Ni2Th2Ca (space group P-6m2) | DFT-r2SCAN | volume 28 Å³ per atom
HfSi2O6 (space group C2/c) | DFT-r2SCAN | electronic contribution to the dielectric constant 2.93 | frequency of the lowest Γ-point optical mode 95 cm⁻¹ | highest Γ-point phonon frequency including LO–TO splitting 1195 cm⁻¹
yttrium monoarsenide (space group P63/mmc), (10-12) slab | DFT-r2SCAN | work function φ 2.9 eV
ReW5VTa (space group R3m), spin-orbit: if heavy | Eliashberg theory (on r2SCAN's linear response, with PBEsol's spin-orbit correction) | r2SCAN-based isotropic Migdal–Eliashberg critical temperature corrected for spin-orbit interaction where applicable 0.0 K | anisotropic Eliashberg T_c (r2SCAN, with any spin-orbit correction) 0.0 K | electron-phonon coupling strength from r²SCAN with any correction for spin-orbit interaction 0.15 | α²F-weighted log-average phonon energy from r2SCAN, including any correction for SOC 20.2 meV | Sommerfeld constant from r2SCAN with any spin-orbit coupling correction included 5.91 mJ/(mol K²) | λ_ep⟨(ħω)²⟩ 75 meV²
HgAg2GeSeS3 (space group Cm) | DFT-r2SCAN | volume 24 Å³ per atom
In2Cu2SeS3 (space group C2) | DFT-HSE06 | E_f -0.6 eV per atom
ScTeS (space group P-1), (011) slab | DFT-r2SCAN | surface formation energy 0.1 J m⁻²
PtCsTe (space group Pnma) | DFT-r2SCAN | B_0 20 GPa
Cu3GaTe4 (space group I-42m), spin-orbit: if heavy | the bands' velocities (r2SCAN, with PBEsol's spin-orbit correction) | plasma energy ħω_p (r2SCAN) 3.47 eV
Nd7ThB48 (space group Pm-3m) | DFT-r2SCAN | E_f -0.5 eV per atom
Ga2Os (space group Fddd), temperature: 300 | Boltzmann equation in PET-MAD, on a structure that the potential relaxed and DFT didn't | directionally averaged lattice contribution to the thermal conductivity at 300 K (MLFF + BTE) 8.33 W/m-K | largest eigenvalue of the κ_l tensor at 300 K (MLIP + BTE) 10.08 W/m-K | lowest principal lattice thermal conductivity (LTC) at 300 K from a phonon BTE calculation with a machine learning potential (MLP) 6.90 W/m-K | lattice thermal conductivity anisotropy ratio κ_max/κ_min at 300 K (BTE, machine-learned potential) 1.46 | average isotopically pure lattice thermal conductivity at 300 K (BTE, machine-learning potential) 8.43 W/m-K | avg. phonon linewidth/frequency (300 K, BTE, ML potential) 1.00 %
TaHfLaCa3O9 (space group P21/c) | DFT-HSE06 | computed bandgap 5.1 eV
KTaO2 (space group R3m) | DFT-r2SCAN | volume 13 Å³ per atom
Ga2ZnLi2O5 (space group Cm) | a calculation of effective masses (r2SCAN on HSE06's structure, without spin-orbit coupling) | electron effective mass for density of states calculations 0.42 m_0 | m*_DOS,h 4.83 m_0 | mean hole effective mass m_h* 3.25 m_0 | closest approach in energy of the next band to the lowest conduction band in the vicinity of the CBM 1.35 eV | minimum directional electron effective mass 0.35 m_0 | electron effective mass in the heaviest direction 0.63 m_0
WCoN2 (space group P63/mmc) | DFT-r2SCAN | B_0 288 GPa
CuSbTe2 (space group Pnma), temperature: 600, bands: hse06, carriers: holes, doping: 19 | AMSET without the carriers' screening of phonons (r2SCAN's bands fitted to HSE06's, with spin-orbit coupling) | Seebeck coefficient calculated with AMSET at 600 K and a hole concentration of 10¹⁹ cm⁻³ 433 μV/K | AMSET power factor S²σ at optimal hole doping at 600 K 15.0 μW/(cm K²) | peak thermoelectric power factor (PF) for holes along the most favorable axis calculated with AMSET at 600 K 29.3 μW/(cm K²) | p-type power factor anisotropy at 600 K (AMSET, best-axis peak over worst-axis value at the same doping) 3.7 | ZT_max (p-type, T = 600 K, κ_ph assumed) 0.64
CrAl18Y9Ca3SiO48 (space group P1) | r2SCAN+U | volumetric mass density 4.32 g/cm3 | energy relative to the most stable decomposition products 21 meV/atom
Al2BeSiN4 (space group Pc) | r2SCAN, of the electrons alone, at long wavelengths | Δn 0.040 | real part of the refractive index 2.056
Sc2TeS (space group P63/mmc) | DFT-r2SCAN | B_0 87 GPa
Cr3C2N (space group P-62m), (11-20) slab, spin polarization neglected | DFT-r2SCAN | surface formation energy 3.2 J m⁻²
Ba2K2TeO6 (space group C2/c) | r2SCAN0 | volume 17 Å³ per atom
Th3Pd5-type Y3Si5 | DFT-r2SCAN | shear modulus 63 GPa | elastic modulus (E) 149 GPa
Sc4BiS2 (space group Cmcm) | the bands' velocities (r2SCAN, with PBEsol's spin-orbit correction) | plasma energy ħω_p (r2SCAN) 2.07 eV
ZnAg2O2 (space group C2/c) | DFT-HSE06 | computed smallest direct gap 1.38 eV
HfNb2Cu (space group P42/mmc) | Eliashberg theory (on r2SCAN's linear response, with PBEsol's spin-orbit correction) | Sommerfeld constant from r2SCAN with any spin-orbit coupling correction included 20.14 mJ/(mol K²) | anisotropic Eliashberg T_c (r2SCAN, with any spin-orbit correction) 10.4 K | electron-phonon interaction constant λ 1.06 | r2SCAN-based isotropic Migdal–Eliashberg critical temperature corrected for spin-orbit interaction where applicable 9.7 K | r2SCAN Fermi-surface spread of the superconducting gap Δ_k, including any spin-orbit correction 63 % | defect-free London length λ_L calculated with r2SCAN, including the spin-orbit correction if any 81 nm
SnInPd2 (space group Fm-3m), (111) slab | DFT-r2SCAN | surface formation energy 0.7 J m⁻²
InAl4N5 (space group P21) | r2SCAN+rVV10 | volume 11 Å³ per atom
MoSi12As6 (space group R-3) | DFT-r2SCAN | max. atomic moment 3.10 Bohr magnetons | net magnetization 0.00 T | abs((N_↑ − N_↓)/(N_↑ + N_↓)) at E_F 0.00 % | E(lowest non-FM order) − E(FM) -41 meV per magnetic atom
ScTaC2 (space group R-3m) | G0W0 from r2SCAN | hot-electron lifetime at 2 eV (G0W0) 16.5 fs | G0W0 electron inelastic scattering length at 2 eV 10.2 nm | G0W0 electron inelastic scattering length at 5 eV 1.6 nm | quasihole lifetime at 2 eV from one-shot GW 9.2 fs | inelastic mean free path (IMFP) of 2 eV holes from G₀W₀ 4.6 nm
cobalt(II) niobate (space group P42/mnm) | r2SCAN+U (remark: without LO-TO splitting) | highest-frequency Γ mode without LO–TO splitting 858 cm⁻¹
Y3ScO6 (space group Ia-3) | r2SCAN0 | electronic contribution to the dielectric constant 3.50 | frequency of the lowest Γ-point optical mode 129 cm⁻¹ | highest Γ-point phonon frequency including LO–TO splitting 659 cm⁻¹
PtFeKO4 (space group P21/m), temperature: 300 | Boltzmann equation in r2SCAN+U (remark: without scattering by spins) | directionally averaged κ_L at 300 K (BTE, r2SCAN+U) 8.54 W/m-K | lattice thermal conductivity κ_l along the lowest-conductivity direction, calculated with r²SCAN+U at 300 K 2.69 W/m-K | r2SCAN+U anisotropy ratio (max/min) of the lattice thermal conductivity at 300 K 5.5